Computed values

DD-r2SCAN run on zinc-blende ZnS [F-43m], V_S center, overall spin moment 1 μB when the defect charge is -1, 0 μB when it is -2 (remark: such values missed their lab check) finished: structural relaxation energy of the q = -1 state from the atomic positions of the q = -2 state = 0.59 eV, electron–phonon coupling strength (Huang–Rhys factor) in charge state -1, from the geometry of charge state -2 = 32, 1D effective phonon energy ħΩ, charge -1, -1/-2 CCD = 17 meV, structural relaxation energy of the q = -2 state from the atomic positions of the q = -1 state = 0.63 eV, electron–phonon coupling strength (Huang–Rhys factor) in charge state -2, from the geometry of charge state -1 = 29, 1D effective phonon energy ħΩ, charge -2, -1/-2 CCD = 20 meV
r2SCAN ΔSCF on r2SCAN+rVV10 geometries run on Ir(111) with a quarter monolayer of O adsorbed at fcc hollows in a (2×2) pattern, surface O atom (bonded to Ir, and to Si of the adsorbate; 0.8 Å above the adsorbate-free surface's top heavy atom) beside reacted SiBr4 (split into Br2Si (on Ir and O) and 2 × Br (on Ir)), adsorption density 0.98 nm⁻² (remark: its lab check passed, but had no case like this; other products may be lower) finished: binding energy of the O 1s photoemission line (zero at the Fermi level, calibrated using one measured line) = 529.16 eV
r2SCAN on HSE06 geometries run on baddeleyite-type HfO2, Ir_Hf center, charge +2, spin 3/2, about C1 symmetry, nucleus: Ir with 6 O at 1.86 to 2.01 Å, part of the defect and with the most spin (remark: transition-metal guests' couplings missed their lab check; the ground state is unsure; the orbital term is left out, and may be large; the isotropic part lacks core polarization; in a test radical the isotropic part was over 25% off the all-electron value) finished: anisotropic ¹⁹³Ir hyperfine constant b (A∥ = a + 2b) = 1.23 MHz
HSE06 run on tetragonal HfSiO4 [I41/amd], Bi_Si center (remark: a further charge may be stable; this method missed its lab check) finished: most positive thermodynamically stable charge state = 1 e